SevenNet-l3i5 (machine-learned potential) gives Ga6Nb12B5C (#162) a V/N of 15 Å³/atom. LDA predicts that the (001) surface of Zr5Te4 (I4/m) (7.6 Å film) has a density of states N(E) averaged over approximately E_F ± 0.2 eV of 1.037 states/eV per atom. PET-MAD-S 1.6 (machine-learned potential) gives neutral Va_Te (next to 1 Mg and 3 Zn) in ordered Mg0.25Zn0.75S0.5Te0.5 (#6) (32-atom cell, μ_i = μ_i(pure element)) an energy of formation of 2.7 eV. PBEsol gives a neutral C interstitial in HfZr12Zn3 (P4/mmm) (32-atom cell) a density of states N(E) averaged over approximately E_F ± 0.4 eV of 0.985 states/eV per atom.